{"formula": "magnesium telluride (MgTe)", "sg": "I4̄m2, tetragonal", "case": "at the lattice parameters of MnTe", "xc": "PBEsol+SOC", "computed Eg [eV]": 2.29, "experimental value": "unstrained MgTe (phase not stated): band gap 3.49 eV"}
{"formula": "Cu₂AsCl", "sg": "P3m1, trigonal", "case": "at a pressure of 3 GPa", "xc": "DFT (r2SCAN)", "volume per atom [Å^3/atom]": 16.4}
{"formula": "AuInGeS₄", "sg": "I4̄, tetragonal", "xc": "WC", "orientationally averaged effective hole mass (harmonic average) [mₑ]": 0.348}
{"formula": "MoPt2Se4STe", "sg": "Cm", "xc": "DFT-PBEsol", "ΔHf [eV/atom]": -0.32}
{"formula": "dolomite CaMgC2O6", "sg": "R-3", "case": "-0.8% uniaxial strain along [11-20]", "xc": "DD-r2SCANH", "computed smallest valence-to-conduction band gap at the same k-point [eV]": 10.29}
{"formula": "alpha-YPS", "case": "under uniaxial strain of +1% in the [001] direction", "xc": "optB88-vdW", "computed Eg [eV]": 4.87}
{"formula": "Co₅Al₆", "sg": "Immm, orthorhombic", "xc": "MEAM (force field)", "volume per atom [Å^3/atom]": 12.5}
{"formula": "HgPb₂SnS₄", "sg": "C2/m, monoclinic", "xc": "DFT (r2SCAN)", "remark": "without LO-TO splitting", "highest optical phonon frequency at Γ [cm⁻¹]": 237}